Computed values

compound & space group & system & functional & result \\
\hline
SnSi4C2Ge3 & Cm & Al substituting for Si (next to 2 C), 1 in 12 & HSE & density of states within about 0.4 eV of the Fermi energy 0.078 states/eV per atom \\
Cu3Au-type TaIr3 & - & Bi substituting for Ta (BiTa), 1 in every 8 substituted & r2SCAN+SOC & density of states within about 0.4 eV of the Fermi energy 0.416 states/eV per atom \\
In5AsSb4(010) surface & Cm & thickness t = 6.8 Å & r2SCAN+D3(BJ)-ATM & conduction band minimum below the vacuum level 4.36 eV \\
Zr2PdAl3 & R-3m & Hf substituting for Zr (HfZr), 1 in every 8 substituted & r²SCAN & density of states within about 0.4 eV of the Fermi energy 0.791 states/eV per atom \\
Ti2Co7 & - & thin (001)-oriented layer, slab thickness of about 12 Å & PBEsol+DMFT & largest paramagnetic-state d-shell local moment at long times 0.777 μ_B; maximum equal-time d-shell moment 1.636 μ_B; quasiparticle mass enhancement factor m*/m_b 1.922 \\
LiCaCoH6 & F-43m & - & HSE & calculated bandgap 4.49 eV \\
InAl5(110) surface & P4/mmm & thickness t = 4.2 Å & GGA-PBEsol & surface energy γ 0.94 J/m^2 \\
InAlSe2(010) surface & P-1 & thickness t = 20.2 Å & GGA-PBEsol & mean nearest-neighbor separation 2.547 Å; slab thickness d between the centres of the outermost atoms 18.55 Å; shortest interatomic distance 2.387 Å \\